{"formula": "GeS2 in non-crystalline form", "case": "one Cl2 molecule, at the bottleneck in one periodic cell, closest contact 3.04 Å between Cl of the gas and S of the glass, opening centred 1.77 Å from the nearest atom of the undisturbed structure", "xc": "transition-state theory on r2SCAN+rVV10", "remark": "not checked against measurements; a learned potential made the glass; may hold only below about 10^3 Pa; for the intact gas, which may also react with the glass; the gas reacts beyond the saddle; the barrier is only a lower bound for its path; uncertain by an order of magnitude or more; a real film may be far more permeable", "log_10 of the 25 °C dilute-gas permeability through that cell, expressed in mol s⁻¹ m⁻¹ Pa⁻¹": -23.8}
{"formula": "amorphous GeO2", "case": "one H2 molecule, at one cell's bottleneck, in a ring of 11 Ge and 11 O atoms, centred 2.15 Å from the nearest atom of the undisturbed glass, closest contact H to O 2.08 Å", "xc": "transition-state theory on r2SCAN+rVV10", "remark": "not checked against measurements; a learned potential made the glass; uncertain by an order of magnitude or more; a real film may be far more permeable", "log_10 of the 25 °C dilute-gas permeability through that cell, expressed in mol s⁻¹ m⁻¹ Pa⁻¹": -24.4, "log_10 of the 200 °C dilute-gas permeability through that cell, expressed in mol s⁻¹ m⁻¹ Pa⁻¹": -20.2, "log_10 of the 400 °C dilute-gas permeability through that cell, expressed in mol s⁻¹ m⁻¹ Pa⁻¹": -18.1}